[LDA] Ir1 O8 Ru2 V1 [Cmm2]: energy of formation = -1.72 eV/atom
[PBE+U] Eu3Ag8B6 [Fmmm]: volume = 16.4 Å³/atom
[r²SCAN] α′-Ag₃In: density of states within about 0.2 eV of the Fermi level = 0.284 states/eV per atom
[HSE06@PBE] Nb1 Se5 Ta1 [Pmn2₁]: computed smallest direct gap = 1.565 eV
[MACE-MPA-0 (machine-learned potential)] α-PbO2-type SnO₂: energy of formation = -1.81 eV/atom; vs experimental value: SnO2 (tetragonal, P42/mnm): formation enthalpy = -580.7 kJ/mol (298 K)
[PBE] Mg1 Ni1 O2 [C2/m], +1.5% biaxial strain parallel to (001) (remark: doubtful): longest distance from Mg to its first shell of neighbours = 2.146 Å, strain normal to the (001) plane = -0.966 %
[PBE] Mn2PtPd [Pmmm]: net moment = 0.00 μB/atom
[LDA] O5 Pd1 Se2 [C2/c], -3% biaxial strain parallel to (010): energy relative to the unstrained cell = 7.349 meV/atom, mean in-plane stress, positive in tension = -3.350 GPa